formula	symmetry	functional	result
tetragonal Mg2Au6Zn	P4_2/mnm	r2SCAN	5d orbital population per Au atom (occupied states) 9.8; mean energy of the filled gold 5d states measured from the Fermi level -4.77 eV; 3d orbital population per Zn atom (occupied states) 10; mean energy of the filled zinc 3d states measured from the Fermi level -7.74 eV
monoclinic Sc2Mn2GeSiC	Cm	r2SCAN	4p orbital population per Ge atom (occupied states) 3.3; mean energy of the filled germanium 4p states measured from the Fermi level -3.50 eV; 3p orbital population per Si atom (occupied states) 3.2; mean energy of the filled silicon 3p states measured from the Fermi level -3.51 eV; 2p orbital population per C atom (occupied states) 3.4; mean energy of the filled carbon 2p states measured from the Fermi level -3.74 eV
MgHfPdCu	F-43m	r2SCAN	5d orbital population per Hf atom (occupied states) 3.3; mean energy of the filled hafnium 5d states measured from the Fermi level -2.40 eV; 4d orbital population per Pd atom (occupied states) 9.3; mean energy of the filled palladium 4d states measured from the Fermi level -3.80 eV; 3d orbital population per Cu atom (occupied states) 9.7; mean energy of the filled copper 3d states measured from the Fermi level -3.34 eV
monoclinic ZnNiCr4O8	Cm	r2SCAN+U	2p orbital population per O atom (occupied states) 5.1; occupied O 2p band center relative to the valence band maximum -3.83 eV
orthorhombic TiSi2O6	Pbca	r2SCAN	3d orbital population per Ti atom (occupied states) 1.9; occupied Ti 3d band center relative to the valence band maximum -3.15 eV; 3p orbital population per Si atom (occupied states) 0.9; occupied Si 3p band center relative to the valence band maximum -4.30 eV; 2p orbital population per O atom (occupied states) 5.1; occupied O 2p band center relative to the valence band maximum -2.50 eV
orthorhombic CaAuSn2	Cmcm	r2SCAN	5d orbital population per Au atom (occupied states) 9.6; mean energy of the filled gold 5d states measured from the Fermi level -5.40 eV; 5s orbital population per Sn atom (occupied states) 1.7; mean energy of the filled tin 5s states measured from the Fermi level -7.47 eV; 5p orbital population per Sn atom (occupied states) 3.0; mean energy of the filled tin 5p states measured from the Fermi level -3.23 eV
monoclinic PoI	C2/m	r2SCAN+rVV10	6p orbital population per Po atom (occupied states) 3.7; occupied Po 6p band center relative to the valence band maximum -2.92 eV; 5p orbital population per I atom (occupied states) 5.3; occupied I 5p band center relative to the valence band maximum -1.78 eV
rhombohedral LaInTe2	R3m	r2SCAN+rVV10	5s orbital population per Te atom (occupied states) 1.7; occupied Te 5s band center relative to the valence band maximum -10.93 eV; 5p orbital population per Te atom (occupied states) 4.5; occupied Te 5p band center relative to the valence band maximum -2.48 eV
EuBi2O4Cl	P4/mmm	r2SCAN	6p orbital population per Bi atom (occupied states) 1.4; occupied Bi 6p band center relative to the valence band maximum -3.63 eV; 2p orbital population per O atom (occupied states) 4.9; occupied O 2p band center relative to the valence band maximum -2.49 eV; 3p orbital population per Cl atom (occupied states) 5.6; occupied Cl 3p band center relative to the valence band maximum -2.21 eV
cubic Th11Ru12C18	I-43m	r2SCAN	2p orbital population per C atom (occupied states) 3.0; mean energy of the filled carbon 2p states measured from the Fermi level -4.28 eV
hexagonal La5Pb3Sb	P6_3/mcm	r2SCAN	5d orbital population per La atom (occupied states) 2.0; mean energy of the filled lanthanum 5d states measured from the Fermi level -1.73 eV; 4f orbital population per La atom (occupied states) 0.1; mean energy of the filled lanthanum 4f states measured from the Fermi level -1.10 eV; 6s orbital population per Pb atom (occupied states) 1.5; mean energy of the filled lead 6s states measured from the Fermi level -8.23 eV
Y4Ga5Ge2	P2/m	r2SCAN	4d orbital population per Y atom (occupied states) 2.1; mean energy of the filled yttrium 4d states measured from the Fermi level -2.07 eV; 4s orbital population per Ga atom (occupied states) 1.1; mean energy of the filled gallium 4s states measured from the Fermi level -6.21 eV; 4p orbital population per Ga atom (occupied states) 2.2; mean energy of the filled gallium 4p states measured from the Fermi level -2.63 eV
La3Co3Al	Cmcm	r2SCAN	5d orbital population per La atom (occupied states) 2.4; mean energy of the filled lanthanum 5d states measured from the Fermi level -1.85 eV; 4f orbital population per La atom (occupied states) 0.2; mean energy of the filled lanthanum 4f states measured from the Fermi level -1.34 eV; 3d orbital population per Co atom (occupied states) 7.8; mean energy of the filled cobalt 3d states measured from the Fermi level -2.11 eV
Ba2Pt6BSb	R-3m	r2SCAN	5s orbital population per Sb atom (occupied states) 1.6; mean energy of the filled antimony 5s states measured from the Fermi level -10.66 eV; 5p orbital population per Sb atom (occupied states) 3.6; mean energy of the filled antimony 5p states measured from the Fermi level -4.33 eV
monoclinic Sr3Ag3In	C2/m	r2SCAN	4d orbital population per Ag atom (occupied states) 9.9; mean energy of the filled silver 4d states measured from the Fermi level -4.97 eV; 5s orbital population per In atom (occupied states) 1.6; mean energy of the filled indium 5s states measured from the Fermi level -5.30 eV; 5p orbital population per In atom (occupied states) 2.8; mean energy of the filled indium 5p states measured from the Fermi level -1.87 eV
tetragonal Y2Cu4GaAl3	P-4m2	r2SCAN	4d orbital population per Y atom (occupied states) 2.1; mean energy of the filled yttrium 4d states measured from the Fermi level -2.14 eV; 3d orbital population per Cu atom (occupied states) 9.7; mean energy of the filled copper 3d states measured from the Fermi level -3.53 eV; 4s orbital population per Ga atom (occupied states) 1.1; mean energy of the filled gallium 4s states measured from the Fermi level -6.71 eV